Simulation summary

gaseous AlCp, name: (cyclopentadienyl)aluminium
functional: ωB97M-V//ωB97X-D3(BJ)
Al 3s component of the MO emptied upon vertical ionization: 75 %
Al 3p component of the MO emptied upon vertical ionization: 15 %
C 2p component of the MO emptied upon vertical ionization: 7 %
rms radius of the hole orbital for vertical ionization: 1.8 Å

gaseous Al(C5Me5)Me, name: methyl(pentamethylcyclopentadienyl)aluminium
functional: ωB97M-V//ωB97X-D3(BJ)
Al 3s component of the MO emptied upon vertical ionization: 36 %
Al 3p component of the MO emptied upon vertical ionization: 28 %
C 2p component of the MO emptied upon vertical ionization: 23 %
C 2s component of the MO emptied upon vertical ionization: 5 %
hole-orbital weight outside the occupied free-atom shells (vertical ionization): 5 %
rms radius of the hole orbital for vertical ionization: 2.1 Å

gaseous AlCl(OH2), name: aquachloroaluminium
functional: ωB97M-V//ωB97X-D3(BJ)
Al 3s component of the MO emptied upon vertical ionization: 62 %
Cl 3p component of the MO emptied upon vertical ionization: 18 %
Al 3p component of the MO emptied upon vertical ionization: 13 %
rms radius of the hole orbital for vertical ionization: 1.8 Å

gaseous Al(OH), name: hydroxoaluminium
functional: ωB97M-V//ωB97X-D3(BJ)
Al 3s component of the MO emptied upon vertical ionization: 79 %
Al 3p component of the MO emptied upon vertical ionization: 11 %
rms radius of the hole orbital for vertical ionization: 1.6 Å